First-principles data

Formula  Case  Functional  Remark  EB(B 1s) (adsorbate-free surface E_vac = 0, calibrated to one experimental line) [eV]
Si₀.₅Ge₀.₅(100)-(2×1) with the dangling bond of every dimer atom saturated by one H  B atom (in BCl2; bonded to 2 Cl, and to Si of the surface) of the adsorbed product of the step Si-H* + BCl3 → Si-BCl2* + HCl, coverage 0.82 per nm²  r²SCAN ΔSCF on r²SCAN+rVV10 geometries  its lab check passed, but had no case like this; one random arrangement of the alloy; the product may have lower forms; less sure, as electrons probably drifted into a level that the hole pulls down  195.62
bare monoclinic HfO2(001)  B atom (in BH4; bonded to 4 H, and to Hf of the surface) of reacted B2H6 (split into BH2 (on Hf and O) and BH4 (on Hf)), coverage 0.95 per nm²  HSE06 ΔSCF on r²SCAN+rVV10 geometries  its lab check passed, but had no case like this; the surface is metastable, as it has a lower form; other products may be lower  194.11